Calculated properties

1. Ta2Ba3O8 (R-3m): DFT-LDA (remark: doubtful: it includes the strain energy of another functional's geometry) enthalpy of formation -3.2 eV/atom
2. WRb3CsSeO6 (P3): DFT-LDA enthalpy of formation -1.9 eV/atom
3. Pt2Sn2S7Se (Cm), isolated sheet, 1 monolayer: PBE+D3(BJ) enthalpy of formation -0.4 eV/atom
4. SnAlInGeO6 (R3): SevenNet-0 (machine-learned potential) enthalpy of formation -1.8 eV/atom